Computed values

Formula & Space group & Case & Method & Result & observed \\
\hline
tetragonal V$_3$Mn$_2$Al & #123 & - & hybrid DFT (HSE06) & minimum optical phonon frequency ω$_{min}$ at the Γ point (imaginary modes negative) 136.3 cm-1 & - \\
triclinic Hg$_4$As$_3$P$_5$ & #1 & - & PET-OMat-S+D3(BJ) (machine-learned potential) & minimum optical phonon frequency ω$_{min}$ at the Γ point (imaginary modes negative) 31.98 cm-1 & - \\
tetragonal Mn$_3$Ni & #139 & - & PET-OMat-S (machine-learned potential) & minimum optical phonon frequency ω$_{min}$ at the Γ point (imaginary modes negative) 158.1 cm-1 & - \\
hexagonal W$_4$AlGeC$_2$ & #187 & - & PET-OMat-S (machine-learned potential) & minimum optical phonon frequency ω$_{min}$ at the Γ point (imaginary modes negative) 46.51 cm-1 & - \\
Na2CAs2 & I4/mmm & - & PET-MAD-S 1.6 (machine-learned potential) & minimum optical phonon frequency ω$_{min}$ at the Γ point (imaginary modes negative) 42.94 cm-1 & - \\
trigonal Pb$_5$Se$_4$Te & #156 & - & SevenNet-l3i5 (machine-learned potential) & minimum optical phonon frequency ω$_{min}$ at the Γ point (imaginary modes negative) -32.26 cm-1 & - \\
rhombohedral YCuF$_6$ & #166 & - & SevenNet-0 (machine-learned potential) & minimum optical phonon frequency ω$_{min}$ at the Γ point (imaginary modes negative) -87.89 cm-1 & - \\
tetragonal Ti$_2$NiSi$_2$ & #127 & - & hybrid DFT (HSE06) & minimum optical phonon frequency ω$_{min}$ at the Γ point (imaginary modes negative) 144.3 cm-1 & - \\
orthorhombic MgRuGa & #63 & - & PET-OMat-S (machine-learned potential) & minimum optical phonon frequency ω$_{min}$ at the Γ point (imaginary modes negative) 73.44 cm-1 & - \\
monoclinic Cd$_2$Sn$_3$O$_8$ & #12 & - & SevenNet-l3i5 (machine-learned potential) & minimum optical phonon frequency ω$_{min}$ at the Γ point (imaginary modes negative) 84.42 cm-1 & - \\
tetragonal BaPtCdGa$_2$ & #119 & - & PET-OMat-S (machine-learned potential) & minimum optical phonon frequency ω$_{min}$ at the Γ point (imaginary modes negative) 22.66 cm-1 & - \\
cubic Sn$_7$Te & #225 & - & MACE-MPA-0 (machine-learned potential) & minimum optical phonon frequency ω$_{min}$ at the Γ point (imaginary modes negative) -32.89 cm-1 & - \\
Hf2CrMn & Fm-3m & - & DFT-PBEsol & minimum optical phonon frequency ω$_{min}$ at the Γ point (imaginary modes negative) 141.8 cm-1 & - \\
tetragonal Rb$_5$AuO$_2$Se & #123 & - & DFT-PBEsol & minimum optical phonon frequency ω$_{min}$ at the Γ point (imaginary modes negative) 36.31 cm-1 & - \\
hexagonal Ti$_5$Ge$_3$C & #193 & - & MACE-MPA-0 (machine-learned potential) & minimum optical phonon frequency ω$_{min}$ at the Γ point (imaginary modes negative) 71.76 cm-1 & - \\
beta-BBO & - & under uniaxial strain of +2% in the [0001] direction & DFT-PBEsol & minimum optical phonon frequency ω$_{min}$ at the Γ point (imaginary modes negative) 46.11 cm-1; one-third of the trace of the high-frequency dielectric tensor 2.848; long-wavelength refractive index n$_∞$ averaged over polarisation directions 1.688; Δn (n$_e$ − n$_o$) -0.136 & unstrained BaB2O4 (beta, R3c): size of the birefringence 0.118; unstrained BaB2O4 (β, R3c): refractive index 1.66 (single crystal) \\
trigonal WTi$_2$SiC$_4$ & #156 & - & PET-OMat-S (machine-learned potential) & minimum optical phonon frequency ω$_{min}$ at the Γ point (imaginary modes negative) 82.20 cm-1 & - \\
monoclinic C$_5$H$_4$N$_2$O$_2$ & #11 & 4 GPa & r2SCAN+D3(BJ) & minimum optical phonon frequency ω$_{min}$ at the Γ point (imaginary modes negative) 57.66 cm-1 & - \\
monoclinic HgSnGePAs & #6 & - & hybrid DFT (HSE06) & minimum optical phonon frequency ω$_{min}$ at the Γ point (imaginary modes negative) 41.70 cm-1 & - \\
tetragonal Cu$_6$AlGe & #123 & - & PET-OMat-S (machine-learned potential) & minimum optical phonon frequency ω$_{min}$ at the Γ point (imaginary modes negative) 103.6 cm-1 & - \\
LaAgGe2Al & I-4m2 & - & DFT-PBEsol & minimum optical phonon frequency ω$_{min}$ at the Γ point (imaginary modes negative) 49.39 cm-1 & - \\
tetragonal Cu$_3$AlS$_4$ & #121 & - & MACE-MPA-0 (machine-learned potential) & minimum optical phonon frequency ω$_{min}$ at the Γ point (imaginary modes negative) 88.37 cm-1 & - \\
orthorhombic TiV$_2$Cr & #71 & - & MACE-MPA-0 (machine-learned potential) & minimum optical phonon frequency ω$_{min}$ at the Γ point (imaginary modes negative) 172.3 cm-1 & - \\
tetragonal Li$_2$CdGeTe$_4$ & #121 & - & PET-OMat-S (machine-learned potential) & minimum optical phonon frequency ω$_{min}$ at the Γ point (imaginary modes negative) 39.56 cm-1 & - \\
cubic LiHfRhSn & #216 & - & hybrid DFT (HSE06) & minimum optical phonon frequency ω$_{min}$ at the Γ point (imaginary modes negative) 156.6 cm-1 & - \\
tetragonal HgPb$_4$SSe$_4$ & #87 & - & PET-MAD-S 1.6 (machine-learned potential) & minimum optical phonon frequency ω$_{min}$ at the Γ point (imaginary modes negative) -27.89 cm-1 & - \\
orthorhombic LaPd$_4$Ga & #65 & - & PET-OMat-S (machine-learned potential) & minimum optical phonon frequency ω$_{min}$ at the Γ point (imaginary modes negative) 57.77 cm-1 & - \\
trigonal IrCo$_4$Ni$_3$ & #156 & - & PET-OMat-S (machine-learned potential) & minimum optical phonon frequency ω$_{min}$ at the Γ point (imaginary modes negative) 48.38 cm-1 & - \\
orthorhombic Ta$_3$P$_4$ & #71 & - & PET-OMat-S (machine-learned potential) & minimum optical phonon frequency ω$_{min}$ at the Γ point (imaginary modes negative) 71.42 cm-1 & - \\
tetragonal PbCdF$_4$ & #123 & - & DFT-PBEsol & minimum optical phonon frequency ω$_{min}$ at the Γ point (imaginary modes negative) 80.94 cm-1 & - \\
trigonal Ru$_4$RhNi & #156 & - & PET-OMat-S (machine-learned potential) & minimum optical phonon frequency ω$_{min}$ at the Γ point (imaginary modes negative) 76.81 cm-1 & - \\
trigonal Fe$_7$InAl$_4$ & #164 & - & MACE-MPA-0 (machine-learned potential) & minimum optical phonon frequency ω$_{min}$ at the Γ point (imaginary modes negative) 80.27 cm-1 & - \\